DFT results

formula & symmetry & case & theory & remark & spin density integrated over the atom's Voronoi cell [electrons] \\
\hline
polar orthorhombic hafnium oxide & #29 & F–Y complex (F$_{O}$–Y$_{Hf}$), charge -1, spin 1/2, on the O site with 3 Hf at a mean 2.10 Å, about C1 symmetry, nucleus: Hf with 7 O at 2.06 to 2.22 Å, 3.38 Å from the atom with the most spin & DD-PBE0 on HSE06 geometries & this charge is never the stable one; the electron may be partly the host's own & 0.019 \\
3C-silicon carbide & - & C–C complex (C$_{Si}$–C$_{Si}$), 3C polytype, charge +1, spin 1/2, about Cs symmetry, nucleus: Si with 4 C at 1.87 to 1.90 Å, 1.9 Å from the atom with the most spin, mean of 2 alike & DD-PBE0 on HSE06 geometries & - & 0.009 \\
HfZrO4 & Pc & La on Zr's site next to Ta on Hf's site, polar orthorhombic phase, Hf and Zr in alternate (001) planes, charge +1, spin 1/2, about C1 symmetry, nucleus: Ta with 7 O at 1.93 to 2.24 Å, part of the defect, 5.12 Å from the atom with the most spin & HSE & a lower, rearranged state exists & 0.000 \\